DFT results

We ran DFT-r2SCAN on interstitial Co in amorphous TiO2 (mean over sites, Fermi level at the valence band's top, against fcc Co) (remark: the same calculation in HSE06 failed its lab check; a learned potential made the glass) and found that its formation energy for q = +4 is -5.61 eV.
We ran DFT-r2SCAN on substitutional ruthenium on the hafnium site (Ru_Hf) in a-O0.4545Hf0.1818Si0.1818N0.1818 (site average, EF = 0 at the VBM, chemical potentials from bulk hcp Ru and hcp Hf) (remark: the same calculation in HSE06 failed its lab check in oxides; a learned potential made the glass) and found that its formation energy for q = +1 is 7.53 eV, its formation energy for q = 0 is 7.87 eV, its formation energy for q = -1 is 9.28 eV and its formation energy for q = -2 is 11.69 eV.